Crystal & Symmetry & System & Functional & Result \\
\hline
Zn$_{2}$PbBeS$_{4}$ & I$\bar{4}$2m, No. 121 & - & B3LYP+SOC & volume 22 Å^3/atom \\
B19 PtV & - & uniaxial ε_[001] = +4.5%, ε$_{⊥}$ = 0 & r2SCAN meta-GGA & average distance from each atom to its closest neighbor 2.677 Å; d$_{min}$(Pt–first shell) 2.677 Å; longest center-to-vertex distance in the Pt coordination polyhedron 2.898 Å \\